First-principles data

formula	symmetry	system	functional	remark	result
FeWSn2	P21	+0.8% biaxial strain in the (010) plane	PET-OMat-S (machine-learned potential)	-	E_strain 1.235 meV atom⁻¹; average of the two in-plane principal stresses (tension taken as positive) 1.376 GPa
orthorhombic Pd5NiGe3	Amm2, no. 38	biaxially strained by -0.8% in the (001) plane	SevenNet-l3i5 (machine-learned potential)	-	E_strain 0.740 meV atom⁻¹; average of the two in-plane principal stresses (tension taken as positive) -0.992 GPa
Ga2InN3	P-3m1	+1% uniaxial strain along [11-20]	PET-OMat-S+D3(BJ) (machine-learned potential)	-	E_strain 0.995 meV atom⁻¹; uniaxial stress (tension positive) 2.869 GPa
wurtzite InN	P63mc	+1.6% uniaxial strain along [0001]	WC	-	E_strain 1.906 meV atom⁻¹; uniaxial stress (tension positive) 2.485 GPa
orthorhombic Ag2In	Pmm2, no. 25	+2.4% (100) biaxial strain, out-of-plane dimension fixed	PBE+D3	doubtful	E_strain 11.06 meV atom⁻¹
hexagonal TiCo6Ge6	P6/mmm, no. 191	-4.5% (0001) biaxial strain, out-of-plane dimension fixed	MACE-MPA-0 (machine-learned potential)	-	E_strain 79.38 meV atom⁻¹; average of the two in-plane principal stresses (tension taken as positive) -23.56 GPa
triclinic ordered Si0.5Ge1.5N2O	P1, no. 1	+1.6% [010] uniaxial strain, lateral dimensions fixed	MACE-MPA-0+D3(BJ) (machine-learned potential)	-	E_strain 1.888 meV atom⁻¹; uniaxial stress (tension positive) 2.780 GPa
CoZnOTe	R3m	+0.5% biaxial strain in the (0001) plane	SevenNet-l3i5 (machine-learned potential)	-	E_strain 0.314 meV atom⁻¹; average of the two in-plane principal stresses (tension taken as positive) 0.603 GPa
wurtzite cadmium oxide	P6_3mc, no. 186	+2% (11-20) biaxial strain, out-of-plane dimension fixed	PBE	-	E_strain 7.809 meV atom⁻¹; average of the two in-plane principal stresses (tension taken as positive) 3.522 GPa
rutile tin dioxide	P4_2/mnm, no. 136	uniaxially strained by +0.75% along [100]	PBEsol	-	E_strain 0.218 meV atom⁻¹; uniaxial stress (tension positive) 0.819 GPa
CdHgSTe	P3m1	+1.6% biaxial strain in the (0001) plane, other dimensions held	PBEsol	-	E_strain 4.364 meV atom⁻¹; average of the two in-plane principal stresses (tension taken as positive) 1.550 GPa
tetragonal ordered HgS0.5Se0.5	P-4m2, no. 115	biaxially strained by -0.5% in the (001) plane	PBE	-	E_strain 0.186 meV atom⁻¹; average of the two in-plane principal stresses (tension taken as positive) -0.196 GPa
trigonal CoAg2Al	P3m1, no. 156	+1.5% [11-20] uniaxial strain, lateral dimensions fixed	EAM (force field)	-	E_strain 1.985 meV atom⁻¹; uniaxial stress (tension positive) 2.637 GPa
orthorhombic VPtNi	Imm2, no. 44	uniaxially strained by -2% along [100]	MACE-MPA-0 (machine-learned potential)	-	E_strain 4.833 meV atom⁻¹; uniaxial stress (tension positive) -6.144 GPa
orthorhombic Fe3Co2	Fmmm, no. 69	biaxially strained by -2% in the (100) plane	MEAM (force field)	-	E_strain 4.888 meV atom⁻¹; average of the two in-plane principal stresses (tension taken as positive) -3.145 GPa
orthorhombic ordered Hf0.25Ti0.75Si2	C222, no. 21	biaxially strained by +2% in the (001) plane	SevenNet-l3i5 (machine-learned potential)	-	E_strain 9.833 meV atom⁻¹; average of the two in-plane principal stresses (tension taken as positive) 5.208 GPa
orthorhombic NbRuRhCo	Pmmm, no. 47	biaxially strained by +1.5% in the (001) plane	PET-OMat-S (machine-learned potential)	-	E_strain 6.890 meV atom⁻¹; average of the two in-plane principal stresses (tension taken as positive) 5.153 GPa
In2AlSb3	P3m1	+2% uniaxial strain along [11-20], other dimensions held	PET-MAD-S 1.6 (machine-learned potential)	-	E_strain 3.262 meV atom⁻¹; uniaxial stress (tension positive) 1.570 GPa
trigonal Ti2Si3C5	P3m1, no. 156	uniaxially strained by +0.5% along [0001]	PBEsol	-	E_strain 0.272 meV atom⁻¹; uniaxial stress (tension positive) 1.529 GPa
rhombohedral GaAlO3	R-3, no. 148	+2.4% [0001] uniaxial strain, lateral dimensions fixed	PET-OMAD-S (machine-learned potential)	-	E_strain 6.055 meV atom⁻¹; uniaxial stress (tension positive) 8.638 GPa
Fe2CoNi2	R-3m	+0.75% biaxial strain in the (0001) plane	MEAM (force field)	-	E_strain 1.329 meV atom⁻¹; average of the two in-plane principal stresses (tension taken as positive) 2.471 GPa
orthorhombic KCuZrS3	Cmcm, no. 63	biaxially strained by -1% in the (100) plane	PBE	-	E_strain 1.596 meV atom⁻¹; average of the two in-plane principal stresses (tension taken as positive) -1.052 GPa
monoclinic ordered Ge0.5Si0.5O2	P2_1/c, no. 14	+1% [100] uniaxial strain, lateral dimensions fixed	PET-OMAD-S (machine-learned potential)	-	E_strain 1.164 meV atom⁻¹; uniaxial stress (tension positive) 4.296 GPa
cubic CaHoPd2	Fm-3m, no. 225	biaxially strained by +3% in the (001) plane	PBE	not the ground state; doubtful: it includes the strain energy of another functional's geometry	E_strain -2.850 meV atom⁻¹
Ca2TiSiO6	P4/mmm	-2.25% uniaxial strain along [001], other dimensions held	PBE	-	E_strain 6.111 meV atom⁻¹; uniaxial stress (tension positive) -8.077 GPa
rhombohedral ordered Sn0.2Si0.8C	R3m, no. 160	applied [1-100]–[0001] shear of +2.25%	PET-OMAD-S (machine-learned potential)	-	E_strain 2.155 meV atom⁻¹; τ 2.646 GPa
tetragonal NbZrO4	P-4m2, no. 115	+2.4% (001) biaxial strain, out-of-plane dimension fixed	PBEsol	-	E_strain 22.52 meV atom⁻¹; average of the two in-plane principal stresses (tension taken as positive) 13.86 GPa
CdZn2S3	I-4m2	+1% biaxial strain in the (001) plane	PBE+D3(BJ)	-	E_strain 0.955 meV atom⁻¹; average of the two in-plane principal stresses (tension taken as positive) 0.668 GPa
WMoSSe3	P3m1	-1.6% uniaxial strain along [11-20]	MACE-MPA-0+D3(BJ) (machine-learned potential)	-	E_strain 3.332 meV atom⁻¹; uniaxial stress (tension positive) -3.436 GPa
rhombohedral RbLuSe2	R-3m, no. 166	applied [11-20]–[1-100] shear of +4.5%	revPBE+D3	-	E_strain 5.456 meV atom⁻¹; τ 1.274 GPa
trigonal lithium thiogallate	P-3m1, no. 164	+3% (0001) biaxial strain, out-of-plane dimension fixed	PET-OMAD-S+D3(BJ) (machine-learned potential)	-	E_strain 16.33 meV atom⁻¹; average of the two in-plane principal stresses (tension taken as positive) 5.250 GPa
tetragonal KLaNb2O6	P4/mmm, no. 123	applied [001]–[100] shear of +1.8%	PET-MAD-S 1.6 (machine-learned potential)	-	E_strain 0.952 meV atom⁻¹; τ 1.231 GPa